DFT results

Task: estimate the r2SCAN+rVV10 result for a (110) slab of orthorhombic Cd2ZnTe2Se (Cmc2_1, no. 36) (outermost layer ZnSe, subsurface CdTe).
Answer: Δz of surface Zn (positive away from the slab center) -0.60 Å and Δz of surface Se (positive away from the slab center) 0.09 Å

Q: What does r²SCAN give for a (201) slab of cubic YSc3O6 (Ia-3, no. 206) (outermost layer O, subsurface ScO, Sc and 4 O)?
A: The Δz of surface O (positive away from the slab center) is 0.01 Å.

Task: estimate the r²SCAN result for a (103) slab of tetragonal BaMg2Pt2 (I4/mmm, no. 139) (outermost layer Mg, subsurface Pt).
Answer: Δz of surface Mg (positive away from the slab center) -0.09 Å

Task: estimate the r²SCAN result for a (100) slab of orthorhombic SrPtZn (Pnma, no. 62) (outermost layer Sr, subsurface Zn).
Answer: Δz of surface Sr (positive away from the slab center) -0.13 Å